When rhombohedral GaZnAsS (#160) is calculated with HSE06, the theoretical bandgap energy is 1.92 eV.
We ran r²SCAN+U on SrCrF4 (I4/mcm) and found that its volumetric mass density is 4.07 g/cc and its E_hull (compound itself excluded from the hull) is -6 meV/atom. Experiment gives SrCrF4 (I-4c2) a density of 4.07 g/cm³ (X-ray density, X-ray diffraction).
When tetragonal Al₈Cu₄Lu (#139) is calculated with r²SCAN, the bulk modulus B is 116 GPa.
We ran HSE06 on hexagonal HfK₂O₃ (#193) and found that its lattice thermal conductivity κa at 300 K (Boltzmann transport, HSE06 hybrid functional) is 6.29 W/m-K, its HSE06 phonon thermal conductivity in the b direction at 300 K from Boltzmann transport theory is 6.29 W/m-K, its κL along c at 300 K (HSE06, phonon BTE) is 3.27 W/m-K, its mean free path above which phonons carry half of the heat at 300 K (Boltzmann transport, HSE06) is 36.0 nm, its average isotopically pure lattice thermal conductivity at 300 K (BTE, HSE06) is 5.31 W/m-K and its proportion of heat-carrying phonon scattering due to 4-phonon interactions at 300 K (Peierls-Boltzmann equation, HSE06 hybrid functional) is 6.0 %.
We ran r²SCAN on Mn3(BO3)2 (Pnnm) and found that its mean free path above which phonons carry half of the heat at 300 K (Boltzmann transport, r²SCAN) is 16.9 nm and its four-phonon scattering rate of heat-carrying phonons normalized to their total rate at 300 K (Boltzmann equation, r2SCAN functional) is 7.7 %.
We ran r²SCAN on Sm6MgGe2S14 (P3) and found that its E_form is -1.85 eV/atom.
We ran r²SCAN+U on Ca2VO3 (C2/m) (temperature: 300, grain: 20) and found that its 4-phonon to total scattering rate ratio τ_4ph⁻¹/τ_tot⁻¹ for heat-carrying modes (phonon BTE, r2SCAN+U, 300 K) is 4.6 % and its MFP above which phonons contribute half of κL at 300 K from the Boltzmann transport equation with r²SCAN+U is 82.9 nm.
We ran HSE06 on tetragonal W₂LaNaO₈ (#82) and found that its theoretical bandgap energy is 5.78 eV. Experimentally, W2LaNaO8 (I41/a) has an optical gap of 4.07 eV (powder, UV absorption spectroscopy).
We ran r²SCAN+rVV10 on tetragonal In₂CuSc (#139) and found that its net magnetic moment μ is 0.00 Bohr magnetons per atom.
We ran r²SCAN on Na2MgSnS4 (I-4) and found that its net magnetic moment μ is 0.00 Bohr magnetons per atom.
We ran anisotropic Eliashberg theory in r²SCAN on CaMg8 (I4/mmm) and found that its Tc (anisotropic Eliashberg, r2SCAN, any SOC correction included) is 0.0 K.
When the (010) surface of orthorhombic Sn₃FeMn₂ (#65) is calculated with r²SCAN, the surface energy σ is 1.10 J/m2.
When the (100) surface of orthorhombic PbRb₂O₃ (#36) is calculated with r²SCAN, the surface energy σ is 0.39 J/m2.
We ran r²SCAN+rVV10 on the (116) surface of tetragonal Cd₃Pd₅ (#139) and found that its WF is 4.42 eV.
When Ca2SnO4 (Cmce) is calculated with HSE06, the E_form is -2.45 eV/atom.
When the (101̄7) surface of rhombohedral SnSc₂Te (#166) is calculated with r²SCAN, the WF is 4.32 eV.
When 9R-BaSiO₃ (temperature: 300) is calculated with Boltzmann equation in PET-MAD, on a structure that the potential relaxed and DFT didn't, the mode-averaged relative phonon linewidth ⟨Γ/ω⟩ (MLFF + BTE, 300 K) is 9.45 %.
We ran Boltzmann equation in the hybrid HSE06 on cubic ZnMg₃Se₄ (#215) (temperature: 300) and found that its average lattice thermal conductivity at 300 K from the Boltzmann transport equation (HSE06) is 15.97 W/m-K, its HSE06 Boltzmann-transport lattice thermal conductivity κl along the poorest-conducting direction at 300 K is 15.97 W/m-K, its ratio of largest to smallest principal lattice thermal conductivity at 300 K from the phonon Boltzmann equation at the HSE06 level is 1.00, its average phonon linewidth-to-frequency ratio at 300 K from the Boltzmann transport equation with HSE06 is 0.77 % and its wave-like tunneling fraction of κL at 300 K from the Boltzmann transport equation with HSE06 is 1.03 %.
We ran an independent-particle absorption spectrum (r²SCAN, shifted to HSE06's gap) on tetragonal Zn₈Te₇Se (#111) and found that its photon energy at α = 1 × 10⁴ cm⁻¹ is 2.25 eV, its long-wavelength birefringence in the independent-particle approximation is 0.001, its polarization anisotropy of the absorption onset is 0.00 eV, its n(0) (IPA) is 2.70, its IPA optical dielectric constant is 7.27 and its theoretical maximum solar cell efficiency for a film 100 nm thick is 9.4 %.
We ran time-dependent LDA on orthorhombic IrSr₂BaO₅ (#71) and found that its position of the main maximum of −Im(1/ε) in TD-DFT is 30.9 eV.
We ran r²SCAN on cubic Zn₂Ge₃O₈ (#212) and found that its volumetric mass density is 5.71 g/cc, its E_hull (compound itself excluded from the hull) is 5 meV/atom and its cohesive energy is 4.65 eV/atom. In experiments on it, the density is 5.72 g/cm³ (ordered spinel, X-ray density).
We ran r²SCAN+rVV10 on orthorhombic GeS₂ and found that its vertical energy gap from the conduction band edge to the next band up is 0.31 eV, its minimum splitting between the top two valence bands near the VBM is 0.00 eV, its hole effective mass in the lightest direction is 6.61 m_e, its maximum eigenvalue of the hole effective-mass tensor is 10.12 m_e, its abs(Ev↑ − Ev↓) is 0.00 eV and its energy separation between the highest and second-highest valence bands at the VBM k-point is 0.18 eV.
We ran r²SCAN on the (121) surface of tetragonal Au₂SrO₄ (#88) and found that its surface energy σ is 1.33 J/m2.
When tetragonal Bi₂Ti₂SrO (#123) is calculated with PBEsol, the cell volume per atom is 22.3 Å^3/atom.